{"compound": "CSi9", "space_group": "#82", "method": "PBEsol", "bulk modulus B [GPa]": 109}
{"compound": "Li2Zn", "space_group": "#191", "method": "LDA", "bulk modulus B [GPa]": 38}
{"compound": "Bi2Ga2Al2S9", "space_group": "#55", "method": "MACE-MPA-0 (machine-learned potential)", "bulk modulus B [GPa]": 31}
{"compound": "cubic boron arsenide", "lab value": "bulk modulus = 148 GPa (cubic)", "method": "LDA", "bulk modulus B [GPa]": 144}
{"compound": "LaB12Ge", "space_group": "#123", "method": "MACE-MPA-0 (machine-learned potential)", "bulk modulus B [GPa]": 190}
{"compound": "AgCuS (silver copper sulfide)", "space_group": "#63", "method": "PBE+D3(BJ)", "bulk modulus B [GPa]": 52}
{"compound": "InC", "space_group": "#225", "method": "PBEsol", "bulk modulus B [GPa]": 142}
{"compound": "Pb2CGe", "space_group": "#115", "method": "PET-OMAD-S (machine-learned potential)", "bulk modulus B [GPa]": 58}